DFT results

| compound | space group | theory | volume [Å³ per atom] |
|---|---|---|---|
| AuWSbO6 | C222_1, no. 20 | r2SCAN+U | 13 |